{"formula": "osmium", "sg": "P6_3/mmc, #194", "case": "freestanding (0001) thin film (t = 2.38 nm), 11-atomic-layer film with current flowing along [11-20] at 300 K", "xc": "RPBE on rescaled r2SCAN geometries", "remark": "not checked against measurements", "ballistic Landauer conductance per unit width at μ − EF = -0.2 eV [G₀/nm]": 38.3, "ballistic Landauer conductance per unit width at μ − EF = -0.1 eV [G₀/nm]": 38.2, "ballistic Landauer conductance per unit width at μ − EF = +0.1 eV [G₀/nm]": 38.5, "ballistic Landauer conductance per unit width at μ − EF = +0.2 eV [G₀/nm]": 38.9}
{"formula": "pristine Ru(0001)", "case": "surface Ru atom (bonded to 9 Ru, and to C of the adsorbate; level with the adsorbate-free surface's top heavy atom; one of 6 alike) beside reacted AlMe3 (split into CH3Al (on Ru) and 2 × CH3 (on Ru)), coverage = 0.99/nm2", "xc": "r2SCAN on r2SCAN+rVV10 geometries", "remark": "other products may be lower", "ground-state Bader charge of Ru [e]": 0.06, "QTAIM charge of Ru in the presence of the core hole, including the hole's charge [e]": -0.23, "full span of initial-state Ru 3d5/2 XPS shifts within the set of like atoms (highest − lowest) [eV]": 0.09}
{"formula": "gaseous CuI", "case": "name: copper monoiodide", "xc": "PBE0-D3(BJ)//ωB97X-D3(BJ)", "remark": "not checked against measurements", "adiabatic electron affinity [eV]": 1.43}
{"formula": "low-density a-InGaZnO4 model with ρ = 5.24 g·cm⁻³", "case": "O atom (bonded to 1 In, 1 Ga and 1 Zn; 2.96 Å from the defect) at interstitial H (charge -1; as H on metal; nearest metals Zn at 1.6 Å, Zn at 1.7 Å, In at 3.3 Å, Zn at 3.4 Å and Zn at 3.4 Å)", "xc": "r²SCAN", "remark": "not checked against measurements; a learned potential made the glass; usually not the lowest form at this charge; without the cell's charged background, about 0.2 eV higher per unit of positive charge; with the core hole its sign may differ", "ΔEB(O 1s, initial state) with respect to the pristine-film O average [eV]": 0.36, "initial-state contribution to the O 1s binding energy shift, referenced to the same atom with no defect present [eV]": -0.09}
{"formula": "grain boundary self-diffusion along the (10-11)[1-210] symmetric tilt boundary in hcp Ti", "xc": "RPBE", "remark": "the same calculation in r2SCAN missed its lab check; not relaxed in its magnetic state", "Ti vacancy migration energy along [10-1-2] [eV]": 1.11}
{"formula": "gas-phase dissociative electron attachment e⁻ + MoCpH(CO)3 → MoCp(CO)3 + H⁻", "xc": "r2SCAN-D4//ωB97X-D3(BJ)", "remark": "not checked against measurements", "thermochemical threshold at 0 K [eV]": 2.11}
{"formula": "SiCl2I2* on Si-terminated Mo3Si(110)", "xc": "detailed balance with unit sticking on r2SCAN+rVV10//rev-vdW-DF2", "remark": "the same calculation in rev-vdW-DF2 missed its lab check on binding energies", "log10 of the rate constant for desorption in s⁻¹ at 200 °C": -3.7, "log10 of the rate constant for desorption in s⁻¹ at 300 °C": -0.1, "log10 of the rate constant for desorption in s⁻¹ at 400 °C": 2.5}
{"formula": "short-circuited Mo(110)/Hf0.5Zr0.5O2(001)/Mo(110) capacitor with a polar Pca2_1 film", "case": "8-cation-layer monodomain film, cation-ordered, biaxially strained by -2%, sharp interfaces, bcc Mo electrodes strained to the film lattice, P referenced to cubic fluorite", "xc": "PBEsol on r2SCAN+rVV10 geometries", "remark": "not checked against measurements", "out-of-plane electric field in the film (negative when opposite to the polarization) [MV/cm]": 0.4}
{"formula": "12-formula-unit anatase TiO2 cell containing 2 La_Ti and 1 oxygen vacancy (V_O)", "case": "most favorable arrangement found, P1 symmetry, no external stress", "xc": "r2SCAN+rVV10", "remark": "not checked against measurements; the anatase cell is partly reconstructed", "O-projected weight of the valence band edge": 0.94, "Ti-projected weight of the valence band edge": 0.05, "Ti-projected weight of the conduction band edge": 0.93, "O-projected weight of the conduction band edge": 0.06}
{"formula": "surface reaction CH3* + O* ⟶ CH2* + OH* on the W(110) slab", "xc": "RPBE//rev-vdW-DF2", "energy barrier measured from the isolated adsorbed reactants [eV]": 1.45}
{"formula": "self-trapped holes (peroxide, charge state +2) in amorphous Ga-Zn-O (Ga:Zn = 5:1)", "case": "on atoms up to a few Å from a valence-band-edge O atom initially bound to Ga at 1.88 and 1.91 Å and to Zn at 1.92 Å", "xc": "r²SCAN", "remark": "a learned potential made the glass; not checked against measurements, and a related check on crystals missed; a single hole may be bound too weakly; one site in one model; the holes would rather be in the valence band", "effective electron–electron correlation energy U [eV]": -0.06}
{"formula": "Cu(100) clean surface", "case": "reaction SiMe3(NMe2) → SiMe3* + NMe2* (dissociative adsorption), slab model with a 1.01 nm² lateral cell", "xc": "r2SCAN+rVV10", "remark": "this method missed its lab check on barriers; a lower path may exist", "transition-state energy relative to the adsorbed state [eV]": 1.70, "ΔETS with reactants at infinite separation as reference [eV]": 0.62, "activation energy for the back reaction [eV]": 1.44, "overall energy barrier (largest rise from any state to a later one) [eV]": 1.70}
{"formula": "outdiffusion of oxygen at the Al3Ta(110) surface with Al termination", "case": "weakest-bound of 7 O adatoms per supercell (10.0 atoms/nm²), from its preferred site 2.15 to 5 Å below the surface to its preferred subsurface site in the top 2.15 Å, others still adsorbed", "xc": "r2SCAN+rVV10 + harmonic transition-state theory on rescaled rev-vdW-DF2 geometries and vibrations", "remark": "not checked against measurements", "decimal logarithm of the rate constant k in reciprocal seconds at 200 °C": 10.3, "decimal logarithm of the rate constant k in reciprocal seconds at 300 °C": 10.7, "decimal logarithm of the rate constant k in reciprocal seconds at 400 °C": 11.0}
{"formula": "a-Si3N4 with an areal density of 4.3 per nm² for NH2 and 4.3 per nm² for NH", "case": "reaction RuO4 → RuO4* (in which the surface's Si-N bond parts) at a full inhibitor layer of acetylacetone (enol) (bound by Hacac + NH2* → C5H7O2* + NH3; 3.4 per nm²), less one molecule per cell,, 1.16 nm² of surface per supercell", "xc": "optB88-vdW//r2SCAN+rVV10", "remark": "not checked against measurements; from a constrained structure, not a true saddle; its edge-sharing tetrahedra may be unusually reactive; one patch of a glass that a learned potential made; other bonds change too; the slab has a lower form", "ΔE‡ relative to the separated reactants [eV]": 3.61, "ΔE‡ (from the adsorbed state) [eV]": 4.30, "ΔE‡ shift of the TS level by the inhibitor (inhibited − uninhibited, best site on each) [eV]": 3.42}
{"formula": "the second transition state in the aqueous cleavage of the Sn-O bond of Sn(OH)3-OZn(OH)(H2O)2 (a cluster model of an oxide of In, Ga, Zn or Sn, such as IGZO or ITO) by HCl", "case": "3 further explicit waters, etchant at 1 mol/L, its parts already together, a path on which the metal first binds the new group; at this point: Sn-O breaks", "xc": "B3LYP-D4/C-PCM", "d(Sn–O) for the bond to the leaving group [angstrom]": 3.028, "magnitude of the imaginary vibrational frequency [cm^-1]": 122}
{"formula": "gaseous Sn(dmamp)2⁻", "case": "doublet, rearranged, anion of: bis(1-dimethylamino-2-methyl-2-propoxo)tin", "xc": "ωB97X-D3(BJ)", "remark": "the ion is at best metastable", "q_Hirshfeld(Sn) [e]": -0.03, "spin population (Hirshfeld) of the tin atom": 0.80}
{"formula": "tetragonal P42/nmc HfO2 with Zr substituting 50% of the cations", "case": "zero pressure, one Hf16Zr16O64 SQS", "xc": "HSE", "calculated Eg (counting any defect levels) [eV]": 5.97}
{"formula": "isolated B⁰–Bi⁰ atom pair", "case": "lowest-energy state found, zero impact parameter, as a function of c.m. collision energy", "xc": "scalar-relativistic r2SCAN", "remark": "not checked against measurements; lacks spin-orbit coupling, which matters here", "r_min(E = 1 eV) [angstrom]": 1.646, "r_min(E = 3 eV) [angstrom]": 1.551, "r_min(E = 10 eV) [angstrom]": 1.374, "r_min(E = 30 eV) [angstrom]": 1.150, "r_min(E = 100 eV) [angstrom]": 0.881}
{"formula": "amorphous Ga2O3", "case": "O atom (bonded to 3 Ga; 3.04 Å from the defect) at an O vacancy holding two H (charge +2; as one H on metal and a hydroxyl; the missing O was bonded to 3 Ga; nearest metals Ga at 1.8 Å, Ga at 1.8 Å, Ga at 2.6 Å, Ga at 3.1 Å and Ga at 3.5 Å)", "xc": "r²SCAN", "remark": "such values missed their lab check; a learned potential made the glass", "¹⁷O NMR quadrupolar coupling parameter C_Q [MHz]": 6.17, "EFG asymmetry parameter η": 0.55}
{"formula": "ligand-exchange equilibrium [Si(C2H4NO2)(OH)3] + C2H5NO2 ⇌ [Si(C2H4NO2)2(OH)2] + H2O in water", "case": "ligand, in any protonation state: glycinate", "xc": "ωB97M-V/C-PCM//B3LYP-D4 with no outer waters", "remark": "not checked against measurements, and ωB97M-V/SMD's mean absolute error on binding constants is 8.1 log units", "common logarithm of the reaction equilibrium constant at 25 °C": 2.9}
{"formula": "the intermediate in the aqueous cleavage of the Ge-Ge bond of GeH2(GeH3)-GeH3 (a cluster model of germanium) by F⁻", "case": "3 further explicit waters, etchant at 1 mol/L, direct path with no adduct; at this point: with the bond broken and a new group on the center", "xc": "B3LYP-D4/C-PCM", "germanium–germanium separation along the bond to the leaving group [angstrom]": 3.653, "new Ge–F bond length [angstrom]": 1.881, "bond angle between the newly attached and departing groups [°]": 165}
{"formula": "gas-phase dissociative electron attachment e⁻ + SiMe(NCO) → Si(NCO)⁻ + CH3", "xc": "B2GP-PLYP-D3(BJ)//ωB97X-D3(BJ)", "remark": "not checked against measurements", "thermochemical threshold at 0 K [eV]": 1.82}
{"formula": "gas-phase dissociation InMe2(SiMe3) → InMe2 + SiMe3", "xc": "r2SCAN-D4//ωB97X-D3(BJ)", "remark": "not checked against measurements", "bond dissociation energy (BDE) at 0 K [eV]": 2.41}
{"formula": "the gas-phase dissociation Pd(hfac) → Pd + hfac", "case": "hfac: hexafluoroacetylacetonato", "xc": "ωB97M-V//ωB97X-D3(BJ)", "remark": "not checked against measurements", "bond dissociation energy (BDE) at 0 K [eV]": 2.79}